Crystal, Case, Functional, Remark, ⁷¹Ga NMR quadrupolar coupling parameter C_Q [MHz]
InGaZnO₄ in a low-density amorphous state at 4.75 g/cm³, "Ga atom (bonded to 4 O; 3.98 Å from the defect) at interstitial H (charge -1; as H on metal; nearest metals Zn at 1.7 Å, In at 2.2 Å, In at 2.2 Å, Ga at 2.9 Å and In at 3.3 Å)", HSE06 on r2SCAN geometries, such values missed their lab check; a learned potential made the glass; usually not the lowest form at this charge; includes a lasting rearrangement of the glass, 23.0
Ga₂O₃ in the amorphous state, "Ga atom (bonded to 5 O; 3.43 Å from the defect) at an O vacancy holding one H (charge -1; as H on metal; the missing O was bonded to 3 Ga; nearest metals Ga at 1.7 Å, Ga at 1.8 Å, Ga at 2.5 Å, Ga at 3.0 Å and Ga at 3.7 Å)", LAK on r2SCAN geometries, "such values missed their lab check; a learned potential made the glass; metals trap two of the electrons, and in HSE06 such forms are almost never as stable as charge +1", -18.8